First-principles data

KZn(HPO4)(H2PO4)·H2O (space group P-1) / r²SCAN / elastic constant (C24) -0.4 GPa / elastic constant (C25) -1.4 GPa / elastic constant (C26) -2.3 GPa / elastic constant (C34) -6.8 GPa / elastic constant (C35) 2.0 GPa / elastic constant (C36) -7.6 GPa
IrZnGe2 (space group Cmcm) / r²SCAN / permittivity at 633 nm (ε1) 10 / permittivity at 633 nm (ε2) 19
Nb2WFe (space group P4/mmm) / r²SCAN / bulk modulus 197 GPa
PtAu2Sn2Ge2 (space group C2/m) / r²SCAN / colour CIELAB (L*) 85 / colour CIELAB (a*) 1 / colour CIELAB (b*) 4 / colour CIELAB (C*) 4